- Ni3PdFe3Co in Imm2: r²SCAN calculated energy band gap 0.00 eV
- BaCaF2 in R-3m: HSE06 calculated energy band gap 0.00 eV